DFT results

AMSET without the carriers' screening of phonons (r2SCAN's bands fitted to HSE06's, with spin-orbit coupling) gives stannite Cu2HgSiTe4 in I-42m (temperature: 600, bands: hse06, carriers: electrons, doping: 19) a rate at which polar phonons scatter electrons in the pure crystal at 600 K of 34.6 per ps and a Seebeck coefficient with 10¹⁹ electrons per cm³ at 600 K by AMSET of -254 μV/K.
HSE gives hafnium(II) chloride in P63/mmc a computed band gap of 1.38 eV.
GGA-PBEsol gives the V-Cr-Fe compound V2CrFe in Fm-3m a bulk modulus of 255 GPa.
r2SCAN+rVV10 predicts that the (10-1) surface plane of HgSnS (mercury tin sulfide) in P21/m has an ionization energy of 4.29 eV.